First-principles data

When Mg in the Cu (fcc) Σ7 (111) twist grain boundary (substituted for Cu, areal solute concentration 2.58 atoms/nm²) is calculated with DFT (r2SCAN) (remark: the solute changed the boundary's structure), the shortest Mg-Cu distance is 2.40 Å, the Bader charge of the Mg solute is 1.59 e and the expansion normal to the boundary, relative to the clean one is 0.07 Å.